Crystal, Space group, Case, Functional, Theoretical bandgap energy [eV], observed
SrO2, C2/c, +1.5% shear strain between [010] and [001], MS-B86bl, 3.69, -
Mg2Ta2Sc, I4/mmm, -, r²SCAN, 0.00, -
AuCuBr6, R-3, -3% biaxial strain in the (0001) plane, LDA, 0.00, -
HgBr2, Cmc21, at 4.5 GPa, HSE06@PBE, 2.61, HgBr2 (Cmc21) at ambient pressure: band gap 3.6 eV